{"compound": "NaIn4As3", "space_group": "R-3m", "method": "r²SCAN+rVV10", "ρ_calc [g cm⁻³]": 5.32, "cohesive energy per atom [eV/atom]": 2.91, "total density of states (TDOS) at EF [per eV per atom]": 0.111}
{"compound": "Fe7Si", "space_group": "Pm-3", "system": "(201) surface", "method": "r2SCAN meta-GGA", "specific surface energy [J/m2]": 2.2}
{"compound": "Ca2SnS4", "space_group": "P-1", "method": "r²SCAN+rVV10", "V/N [A^3/atom]": 23}
{"compound": "Ba2NiPdO5", "space_group": "C2/m", "method": "r²SCAN+U", "remark": "the magnetic order is undecided", "magnetic moment per atom [μB/atom]": 0.0}
{"compound": "K2Na7Sb3", "space_group": "P-3m1", "system": "(10-12) surface", "method": "r2SCAN meta-GGA", "remark": "may be polar", "specific surface energy [J/m2]": 0.4}
{"compound": "Ga₂Fe₃Ti", "space_group": "P3̄m1", "method": "r2SCAN meta-GGA", "remark": "the magnetic order is undecided", "maximum magnetic moment on an individual atom [Bohr magnetons]": 2.54, "saturation magnetization [T]": 0.84, "magnitude of the spin polarization at the Fermi level [%]": 68}
{"compound": "Ir₈Ni₈Sc₆Si₇", "space_group": "Fm3̄m", "method": "r2SCAN meta-GGA", "heat of formation [eV/atom]": -0.9}
{"compound": "MgPNS2", "space_group": "P-3", "method": "r²SCAN+rVV10", "magnetic moment per atom [μB/atom]": 0.0}
{"compound": "CoBO₃", "space_group": "R3̄c", "method": "r²SCAN+U", "V/N [A^3/atom]": 8}
{"compound": "Zr₂Y₂O₂N₂I₃F", "space_group": "C2/m", "method": "HSE06 hybrid DFT", "calculated direct gap Eg^dir [eV]": 2.45, "calculated band gap with SOC [eV]": 2.18}
{"compound": "Al₆Fe₄MnCd₄S₂₀", "space_group": "C2", "method": "r2SCAN meta-GGA", "heat of formation [eV/atom]": -0.9}
{"compound": "Y₃O₄", "space_group": "Pnma", "method": "r2SCAN meta-GGA", "maximum magnetic moment on an individual atom [Bohr magnetons]": 0.12, "saturation magnetization [T]": 0.00, "energy advantage of parallel spin alignment over the best alternative arrangement [meV per magnetic atom]": -20}
{"compound": "YV6W", "space_group": "P4/nmm", "method": "r2SCAN meta-GGA", "heat of formation [eV/atom]": 0.0}
{"compound": "ZrMn₅O₈", "space_group": "C222₁", "method": "r2SCAN meta-GGA", "heat of formation [eV/atom]": -2.3}
{"compound": "TmNaGe", "space_group": "Pnma", "method": "r2SCAN meta-GGA", "remark": "4f moments left out", "magnetic moment per atom [μB/atom]": 0.0}
{"compound": "Ni₁₀Si₃O₁₆", "space_group": "R3̄m", "method": "r²SCAN+U", "ρ_calc [g cm⁻³]": 5.65}
{"compound": "Li₆Sb₂O₇", "space_group": "P1", "method": "r2SCAN meta-GGA", "B0 [GPa]": 68}
{"compound": "In₂ZnCuLiTe₅", "space_group": "P1", "method": "HSE06 hybrid DFT", "calculated direct gap Eg^dir [eV]": 1.59, "calculated band gap with SOC [eV]": 1.34}
{"compound": "Sn₂FeCd₂MgO₈", "space_group": "Pmc2₁", "method": "PBEsol+DMFT at 600 K", "magnetic-ion character at the poorer band edge in DMFT, set to 0 if gapless or if a wide band determines the gap [%]": 1}
{"compound": "manganese(II) tellurite", "space_group": "Pnma", "method": "r²SCAN+U", "spontaneous weak-ferromagnetic magnetisation μ_0M [mT]": 10.4}
{"compound": "NbGdSiN₄", "space_group": "Cc", "method": "r2SCAN meta-GGA", "maximum magnetic moment on an individual atom [Bohr magnetons]": 6.89, "saturation magnetization [T]": 0.00, "energy advantage of parallel spin alignment over the best alternative arrangement [meV per magnetic atom]": -1}
{"compound": "Rh₂Fe₂ThYGeSi₃", "space_group": "P4mm", "method": "r2SCAN meta-GGA", "V/N [A^3/atom]": 17}
{"compound": "full-Heusler MnCo₂Ge", "method": "r2SCAN meta-GGA", "V/N [A^3/atom]": 11}
{"compound": "HfZnN", "space_group": "I4/mmm", "method": "r2SCAN meta-GGA", "heat of formation [eV/atom]": -1.0}